crystal, symmetry, system, theory, remark, result, experiment
TiBi2FeO6, R3, -, MACE-MPA-0 (machine-learned potential), without LO-TO splitting, highest phonon wavenumber at q = 0 (without LO–TO splitting) 622 cm⁻¹, -
ordered WVS0.5Te3.5, P3m1, "biaxial ε∥ = +1%, (0001) plane", r2SCAN+rVV10, -, length of lattice vector a 3.552 angstrom; unit cell dimension c 27.67 angstrom; theoretical density 7.662 g/cc; average distance from each atom to its closest neighbor 2.673 angstrom; distance from tellurium to the closest atom in its first coordination shell 2.695 angstrom; longest Te–X distance (X = first-shell neighbor) 2.746 angstrom, -
corundum-type In2O3, R-3c, -, r2SCAN+D4, doubtful, hole effective mass mh* harmonically averaged over directions 1.647 m0, -
ordered Ag2CdSi0.5Ge0.5S4, Pm, "biaxial ε∥ = -1%, (001) plane", HSE06, -, average volume per atom 22.7 Å³ per atom, -
beta-lead(IV) oxide, -, "biaxial ε∥ = +3%, (001) plane", r2SCAN, -, 589 nm reflectivity 20.95 %; 589 nm refractive index 2.473; extinction coefficient at 589 nm 0.673; 193 nm refractive index 1.662; extinction coefficient at 193 nm 0.786, "unstrained PbO2 (tetragonal, P42/mnm): refractive index = 2.229 (293 K)"
Li2TeBr6, R-3, -, HSE06+D3(BJ), -, computed min. direct gap 3.370 eV; hole effective mass mh* harmonically averaged over directions 1.874 m0, -
Ca2Al2Se5, P-3m1, -, PET-MAD-S 1.6+D3(BJ) (machine-learned potential), -, elastic tensor component C44 15.38 GPa; ν_VRH 0.269, -
Hf4Ru3Co, Pmmm, "biaxial ε∥ = -0.5%, (001) plane", PBEsol, -, longest Co–X distance (X = first-shell neighbor) 2.744 angstrom; (001) out-of-plane strain 0.469 %, -
Ni4Ag3, I4/mmm, -, PET-OMat-S (machine-learned potential), -, softest optical mode frequency at q = 0 (negative if unstable) 62.78 cm⁻¹, -
CaZrPI, R3m, -, sX-LDA, "doubtful: the average over energy may be far from the value at the Fermi level itself, and can even change the other way", mean density of states in a window of roughly ±0.2 eV centred on EF 0.424 states/eV per atom, -
RhCu2, Cmcm, -, MACE-MPA-0 (machine-learned potential), -, softest optical mode frequency at q = 0 (negative if unstable) 94.37 cm⁻¹, -
cobalt trichloride, R-3, -, r2SCAN+rVV10, -, bulk modulus B 31 GPa, -
CoCuAuAgSn4, Cm, -, r2SCAN, -, ΔEf 0.01 eV/atom, -
AgAu2Sb, Pmmm, -, LDA, doubtful, average Fermi velocity 10.14 10⁵ m/s, -
Co2PtNi4, Imm2, -, r2SCAN, -, net spin moment 1.02 μB per atom, -
LiZnGe, P6_3/mmc, -, r2SCAN, -, ΔEf -0.20 eV/atom, -
BaSnV2O8, P-3m1, -, WC, -, me* 3.13 m0, -
BaMnOsO6, P312, -, PET-OMat-S (machine-learned potential), -, average volume per atom 15.2 Å³ per atom, -
HfRuGe, P-6m2, on the lattice of NbRuGe, HSE06, -, elastic Debye temperature θD 332.6 K, -
Ti3VC3N, R3m, -, PBEsol, without LO-TO splitting, highest phonon wavenumber at q = 0 (without LO–TO splitting) 731 cm⁻¹, -
Ba4Al6O12Te, I-43m, -, mBJ, -, computed min. direct gap 4.841 eV, -
MnP-type zirconium monotelluride, -, -, r2SCAN, -, computed energy gap 0.00 eV, -
ordered Ga0.75Al0.25Te0.25Se0.75, P3m1, -, r2SCAN+D3(BJ), -, average volume per atom 26.0 Å³ per atom, -
In3Al3As2Sb4, P3m1, -, PET-OMAD-S (machine-learned potential), -, average volume per atom 29.6 Å³ per atom, -
Ru2NiSn3, Cmmm, -, PET-OMat-S (machine-learned potential), -, ΔEf -0.13 eV/atom, -
Ca2RuBiO6, C2/m, -, PBEsol, -, average volume per atom 13.3 Å³ per atom, -
CuCoSnSe4, Imma, -, PET-OMat-S (machine-learned potential), -, bulk modulus B 69 GPa, -
MnGeI4, C2/m, -, r2SCAN+rVV10, -, average nearest-neighbor distance at the 3-coordinate I site 2.948 angstrom, -
nickel(II) perrhenate, P-3, 120° magnetic spiral, HSE06, -, computed energy gap 4.68 eV, -
Ge2STe, R3m, -, HSE06@PBE, -, computed energy gap 0.51 eV, -
TiZnGa, P6_3/mmc, -, PBEsol+DMFT, -, max. long-lived d moment (PM state) 0.121 μ_B; instantaneous d-shell moment (maximum over sites) 1.698 μ_B; mass enhancement factor 1.203, -
Ca3ZnO, Pm-3m, +1% biaxial strain in the (110) plane, AM05, -, mean density of states in a window of roughly ±0.2 eV centred on EF 0.647 states/eV per atom; total energy per atom referenced to zero strain 1.566 meV/atom; average of the two in-plane principal stresses (tension taken as positive) 1.135 GPa, -